{"compound": "amorphous In-Ga-Zn oxide (In:Ga:Zn = 4:1:1)", "system": "O atom (bonded to 2 In and 1 Zn; 3.69 Å from the defect) at interstitial H (charge -1; as a hydroxyl; nearest metals In at 2.5 Å, In at 2.7 Å, In at 2.8 Å, In at 3.2 Å and In at 3.3 Å)", "method": "r2SCAN", "remark": "such values missed their lab check; a learned potential made the glass; metals trap two of the electrons, and in HSE06 such forms are almost never as stable as charge +1; includes a lasting rearrangement of the glass; the sign means little, as η is near 1", "quadrupole coupling C_Q of ¹⁷O [MHz]": -4.81, "field-gradient asymmetry η": 0.95}
{"compound": "amorphous In-Ga-Zn oxide (In:Ga:Zn = 3:1:1)", "system": "O atom (bonded to 3 In and 1 Zn; 3.61 Å from the defect) at an O vacancy (charge +2; the missing O was bonded to 2 In, 1 Ga and 1 Zn; nearest metals Zn at 2.3 Å, In at 2.5 Å, In at 2.7 Å, Ga at 2.9 Å and In at 3.1 Å)", "method": "r2SCAN", "remark": "such values missed their lab check; a learned potential made the glass", "quadrupole coupling C_Q of ¹⁷O [MHz]": 2.21, "field-gradient asymmetry η": 0.81}
{"compound": "non-crystalline In–Ga–Zn oxide with [In]:[Ga]:[Zn] = 5:1:6", "system": "O atom (neighbours Zn at 1.95 Å (which has 4 O), Zn at 1.98 Å (4 O), In at 2.13 Å (5 O), Zn at 2.21 Å (4 O); 2.35 Å from the defect) at an O vacancy (charge +2; the missing O was bonded to 2 In and 2 Zn; nearest metals In at 2.2 Å, Zn at 2.5 Å, Zn at 2.5 Å, Zn at 2.9 Å and Zn at 3.2 Å)", "method": "r2SCAN", "remark": "such values missed their lab check; a learned potential made the glass; includes a lasting rearrangement of the glass", "quadrupole coupling C_Q of ¹⁷O [MHz]": 2.07, "field-gradient asymmetry η": 0.59}
{"compound": "amorphous InZnO_x (In/Zn = 1/2)", "system": "O atom (bonded to 1 In and 3 Zn; 3.66 Å from the defect) at interstitial H (charge -1; as H on metal; nearest metals Zn at 1.6 Å, In at 2.2 Å, Zn at 2.4 Å, Zn at 3.1 Å and In at 3.3 Å)", "method": "r2SCAN", "remark": "such values missed their lab check; a learned potential made the glass; usually not the lowest form at this charge", "quadrupole coupling C_Q of ¹⁷O [MHz]": 3.74, "field-gradient asymmetry η": 0.72}
{"compound": "non-crystalline In–Ga–Zn oxide with [In]:[Ga]:[Zn] = 10:1:1", "system": "O atom (bonded to 3 In and 1 Zn; 3.50 Å from the defect) at interstitial H (charge -1; as a hydroxyl; nearest metals Ga at 2.5 Å, In at 2.7 Å, In at 2.9 Å, In at 2.9 Å and In at 2.9 Å)", "method": "r2SCAN", "remark": "such values missed their lab check; a learned potential made the glass; metals trap two of the electrons, and in HSE06 such forms are almost never as stable as charge +1", "quadrupole coupling C_Q of ¹⁷O [MHz]": 1.97, "field-gradient asymmetry η": 0.58}
{"compound": "amorphous In-Ga-Zn oxide (In:Ga:Zn = 1:3:6)", "system": "O atom (bonded to 1 In, 1 Ga and 2 Zn; 3.54 Å from the defect) at interstitial H (charge -1; as a hydroxyl; nearest metals Ga at 2.5 Å, Zn at 2.5 Å, In at 3.0 Å, In at 3.0 Å and Ga at 3.0 Å)", "method": "HSE06 on r²SCAN geometries", "remark": "such values missed their lab check; a learned potential made the glass; it may ionize in a larger cell; metals trap two of the electrons, and in HSE06 such forms are almost never as stable as charge +1; the sign means little, as η is near 1", "quadrupole coupling C_Q of ¹⁷O [MHz]": 4.70}
{"compound": "amorphous InZnO_x (In/Zn = 1/5)", "system": "O atom (bonded to 1 In and 3 Zn; 3.89 Å from the defect) at an O vacancy (charge +2; the missing O was bonded to 2 In and 2 Zn; nearest metals Zn at 2.0 Å, In at 2.4 Å, Zn at 2.6 Å, In at 2.9 Å and Zn at 3.3 Å)", "method": "r2SCAN", "remark": "such values missed their lab check; a learned potential made the glass", "quadrupole coupling C_Q of ¹⁷O [MHz]": 1.57, "field-gradient asymmetry η": 0.31}
{"compound": "amorphous In-Ga oxide (In:Ga = 2:1)", "system": "O atom (bonded to 2 In and 1 Ga; to 3 In and 1 Ga without the defect; 2.65 Å from the defect) at an O vacancy holding one H (charge -1; as H on metal; the missing O was bonded to 1 In and 2 Ga; nearest metals In at 1.7 Å, Ga at 1.9 Å, Ga at 2.4 Å, In at 3.2 Å and Ga at 3.4 Å)", "method": "LAK on r²SCAN geometries", "remark": "such values missed their lab check; a learned potential made the glass; it may ionize in a larger cell; metals trap two of the electrons, and in HSE06 such forms are almost never as stable as charge +1", "quadrupole coupling C_Q of ¹⁷O [MHz]": 4.78}